{"formula": "scrutinyite (PbO2)", "xc": "HSE06", "E_f [eV per atom]": -0.74, "observed": "formation enthalpy -63.2 kcal/mol (α, 298 K)"}
{"formula": "Ba2Cu2I", "sg": "P-6m2", "xc": "PBEsol", "resistivity of a square wire of width 8 nm at 300 K [uOhm cm]": 52.1}
{"formula": "LiBaCl3", "sg": "Ama2", "xc": "r2SCAN", "E_f [eV per atom]": -2.56}
{"formula": "ordered Mg0.5Hg0.5", "sg": "Pm-3m", "xc": "r2SCAN+rVV10", "ρ [g/cm3]": 9.25, "E_hull (compound itself excluded from the hull) [meV atom⁻¹]": -33, "cohesive energy of the solid [eV per atom]": 1.52, "DOS at the Fermi level [per eV per atom]": 0.31}
{"formula": "CrSCl", "sg": "Pmmn", "xc": "r2SCAN+rVV10", "remark": "the magnetic order is undecided", "net magnetic moment μ [Bohr magnetons per atom]": 1.00}
{"formula": "NaAu2Si2", "sg": "I4/mmm", "xc": "PBEsol, Reuss's bound at 300 K", "Reuss lower bound on the bulk modulus at T = 300 K from GGA-PBEsol [GPa]": 83}
{"formula": "Nb2W", "sg": "I4/mmm", "xc": "PBEsol", "net magnetic moment μ [Bohr magnetons per atom]": 0.00}
{"formula": "RhSeCl", "sg": "P6_3mc", "xc": "r2SCAN", "cell volume per atom [Å^3/atom]": 22.1}
{"formula": "DyTl", "sg": "Pm-3m", "xc": "PBEsol, Reuss's bound at 300 K", "Reuss lower bound on the bulk modulus at T = 300 K from GGA-PBEsol [GPa]": 60}
{"formula": "D022 NbPd3", "xc": "r2SCAN, from the optical spectrum", "plasma frequency of the conduction electrons [eV]": 4.52}
{"formula": "Y2CoRuI", "sg": "P6_3mc", "xc": "r2SCAN+rVV10", "E_f [eV per atom]": -0.64}
{"formula": "rock-salt MgSe", "sg": "Fm-3m", "xc": "r2SCAN+rVV10", "ρ [g/cm3]": 4.23, "E_hull (compound itself excluded from the hull) [meV atom⁻¹]": -720, "cohesive energy of the solid [eV per atom]": 3.73, "observed": "density 4.2 g/cm³ (rock salt); MgSe (phase not stated): cohesive energy 662 kJ/mol (heats of formation)"}
{"formula": "UOs2", "sg": "Fd-3m", "xc": "r2SCAN", "electron velocity at the Fermi level [10⁵ m/s]": 2.02}
{"formula": "HgAs2O6", "sg": "P-31m", "xc": "r2SCAN+rVV10", "net magnetic moment μ [Bohr magnetons per atom]": 0.00}
{"formula": "SrAc2S2F4", "sg": "I4/mmm", "xc": "r2SCAN+rVV10", "cell volume per atom [Å^3/atom]": 19.2}
{"formula": "Zn6Ge3Se5S7", "sg": "P222_1", "xc": "r2SCAN with independent particles and HSE06's gap, at 589 nm", "birefringence at 589 nm (if below the direct band gap)": 0.017, "refractive index at 589 nm (for photon energies below the direct gap)": 2.70}
{"formula": "LiYNi2As2", "sg": "P-3m1", "xc": "phonons alone in r2SCAN, at 300 K", "electron MFP at 300 K from r²SCAN [nm]": 6.3}
{"formula": "Na2CuTaO4", "sg": "P2/c", "xc": "r2SCAN", "shear modulus G [GPa]": 28.9, "Young's modulus [GPa]": 74.5}
{"formula": "Ba3Ge3I2", "sg": "C2/m", "xc": "r2SCAN+rVV10", "current spin polarization (I_maj − I_min)/(I_maj + I_min) [%]": 0.0, "vF (rms) [10⁵ m/s]": 4.04, "minimum directional plasma frequency [eV]": 0.36, "ρλ product [10⁻¹⁶ Ω m²]": 65.7, "(ρλ)_min (best transport axis) [10⁻¹⁶ Ω m²]": 35.1, "product of bulk resistivity and mean free path along the least favourable axis [10⁻¹⁶ Ω m²]": 812.7}
{"formula": "NiPdBe2", "sg": "P4/mmm", "xc": "r2SCAN", "ρ(300 K) for 8 nm × 8 nm wire from r2SCAN [uOhm cm]": 18.1}
{"formula": "Cs2Nb3TcO12", "sg": "R3m", "xc": "G0W0 from r2SCAN, before the exciton", "calculated QP gap Eg (G₀W₀, no e–h interaction) [eV]": 2.88}
{"formula": "BaSn3S4", "sg": "R3m", "xc": "DD-r2SCANH with spin-orbit coupling", "calculated energy gap [eV]": 0.86}
{"formula": "Cs2HgS2", "sg": "C2/m", "xc": "r2SCAN+rVV10", "ρ [g/cm3]": 4.23, "E_hull (compound itself excluded from the hull) [meV atom⁻¹]": 30, "cohesive energy of the solid [eV per atom]": 2.71}
{"formula": "Na2As2SeS3", "sg": "P1", "xc": "an optimally tuned hybrid (PBE-based)", "tuned short-range Hartree–Fock exchange fraction [%]": 37.5, "spread of the Wannier function used for tuning [Å²]": 2.21}